Calculated properties

Crystal; Space group; System; Method; Calculated electronic band gap [eV]
GaBPSb; P3m1; +1.6% biaxial strain in the (10-10) plane; PBEsol+D3(BJ); 0.3
GaAlAs2; P-4m2; on the lattice of GaAlP2; PW91; 1.3